Calculations on CaBePH [P3m1] (temperature: 300, carriers: holes, doping: 19) with r2SCAN's bands with HSE06's correction to the gap (without spin-orbit coupling) yield a calculated electronic band gap of the bands employed of 1.81 eV.